Simulation summary

| Crystal | Space group | Case | Functional | Remark | Result |
|---|---|---|---|---|---|
| cleavage of the ReO–OH bond in gas-phase ReO(OH) | - | - | r²SCAN-D4//ωB97X-D3(BJ) | not checked against measurements; a ground state's spin is unsure; lacks the spin-orbit correction | bond strength (BDE, 0 K) 5.18 eV |
| zinc blende GaN with Y on 4.17% of the cation sites | - | stress-free, one quasi-random Ga46Y2N48 cell | DFT (LDA) | not checked against measurements | a-axis lattice parameter 4.487 angstrom |
| MoP | P$\bar{6}$m2 | freestanding (0001) thin film (t = 4.93 nm), 31-layer slab, Mo-terminated on both sides | DFT (r2SCAN) | - | N(E$_{F}$) 0.430 states/(eV atom) |
| hydroxylated monoclinic HfO2(-111), with 2.3 terminal OH and 2.3 bridging OH per nm² | - | C atom (in C2H7HfO3; bonded to 3 H and O; one of 2 alike) of the adsorbed product of the step O-Hf(OMe)3* + H2O → O-Hf(OH)(OMe)2* + MeOH (earlier: Hf(OMe)4 monomer binds at O-H and loses OMe as MeOH), coverage 0.76 per nm² | HSE06 ΔSCF on r²SCAN+rVV10 geometries | not checked against measurements; the product may have lower forms | shift in carbon 1s binding energy from that of C bonded to 3 H and O in vapor-phase hafnium tetramethoxide -0.70 eV |
| H$_{2}$S adsorbed at the a-Al$_{2}$O$_{3}$ surface with an F density of 7.2 per nm² | - | molecular adsorption, coverage 0.90 nm⁻² | r²SCAN+rVV10 | not checked against measurements; one small patch, and a learned potential made the glass; the surface is metastable, as it has a lower form; a bond of the surface opens | E$_{ads}$ (negative for stable adsorption) -0.90 eV |
| amorphous SiO$_{2}$ surface at a coverage of 4.1 OH per nm² | - | Al atom (in C2H6Al; bonded to 2 C, and to 2 O of the surface) of reacted AlMe3 (split into C2H6Al (on O) and CH3 (on Si)), surface concentration Γ = 0.69 nm⁻² | r²SCAN ΔSCF on r²SCAN+rVV10 geometries | its lab check passed, but had no case like this; one small patch, and a learned potential made the glass; the surface is metastable, as it has a lower form; its calibration, in a metal, may not carry over; other products may be lower | Al 2p3/2 XPS binding energy referred to the vacuum level of the surface before adsorption and calibrated to a single measured peak 79.10 eV |
| amorphous 1:3:6 indium-gallium-zinc oxide | - | O atom (bonded to 1 Ga and 3 Zn; to 1 Ga and 2 Zn without the defect; 3.78 Å from the defect) at an O vacancy holding one H (charge -1; as H on metal; the missing O was bonded to 2 Ga and 1 Zn; nearest metals Ga at 1.8 Å, Zn at 2.0 Å, Ga at 2.4 Å, Zn at 2.5 Å and Zn at 3.1 Å) | HSE06 on r²SCAN geometries | such values missed their lab check; a learned potential made the glass; it may ionize in a larger cell; metals trap two of the electrons, and in HSE06 such forms are almost never as stable as charge +1; the sign means little, as η is near 1 | ¹⁷O C_Q -2.50 MHz |
| W(100) without adsorbates | - | one impact of a neutral 25 eV He atom, incidence along the surface normal, impact parameters of 1.46 Å and 1.59 Å with respect to two first-layer W atoms, surface temperature 0 K, depth counted downward from the top host atom | r²SCAN molecular dynamics | one trajectory, not a mean | projectile kinetic energy at 0.4 fs 24.79 eV; projectile kinetic energy at 2.3 fs 24.64 eV; projectile kinetic energy at 4.1 fs 24.23 eV; projectile kinetic energy at 6.1 fs 23.22 eV; projectile kinetic energy at 8 fs 20.53 eV; projectile kinetic energy at 10.2 fs 17.51 eV |